Computed values

| Formula | System | Theory | Remark | Core-level Ga 2p3/2 binding energy (from the vacuum level of the adsorbate-free surface, calibrated to one measured line) [eV] |
|---|---|---|---|---|
| InGaZnO4 (amorphous, 6.9 surface OH per nm²) | surface Ga atom (bonded to 3 O, and to O of the adsorbate; 1.3 Å below the adsorbate-free surface's top heavy atom) beside intact adsorbed CO2, coverage 0.86 per nm² | HSE06 ΔSCF on r²SCAN+rVV10 geometries | its lab check passed, but had no case like this; one small patch, and a learned potential made the glass; the surface is metastable, as it has a lower form; its calibration, in a metal, may not carry over; at best metastable, as a reacted form is lower; a bond of the surface opens | 1122.59 |